Simulation summary

crystal & space group & method & static ε$_{r}$ & experimental value \\
\hline
BaRuO4 & P21/c & r2SCAN and HSE06 & 12.8 & - \\
MoZnBa$_{2}$N$_{4}$ & Pmmn & r²SCAN & 16.1 & - \\
manganese orthotellurate & R-3 & r2SCAN+U and HSE06 & 11.6 & - \\
hexagonal lithium manganese borate & - & r2SCAN+U and HSE06 & 7.1 & - \\
ordered In$_{0.5}$Ga$_{0.5}$AlO$_{3}$ & C2/c & r²SCAN & 10.2 & - \\
WLiNa$_{3}$O$_{5}$ & P-1 & r²SCAN & 10.6 & - \\
monoclinic Ho3 Pr1 S6 & P2$_{1}$/m, no. 11 & r²SCAN & 15.6 & - \\
BaBe$_{2}$B$_{2}$O$_{6}$ & Fddd & r²SCAN & 8.9 & - \\
LaSiTe$_{3}$ & P2$_{1}$/c & r2SCAN and r2SCAN+rVV10 & 15.4 & - \\
anti-bixbyite magnesium phosphide & - & r²SCAN & 11.0 & - \\
Li$_{2}$CsBS$_{3}$ & Pnma & r²SCAN & 7.6 & - \\
silver orthoarsenate & C2/c & r²SCAN & 9.6 & - \\
ferroelectric LN & R3c & r²SCAN & 34.4 & static permittivity 28 (single crystal, 298 K, component along modulating field) \\
In$_{2}$ZnTe$_{3}$Se & P1 & r2SCAN and r2SCAN+rVV10 & 11.4 & - \\
LaAsO$_{3}$ & P2$_{1}$/c & r²SCAN & 14.4 & - \\
UO2Cl2 & Pnma & r²SCAN & 8.9 & - \\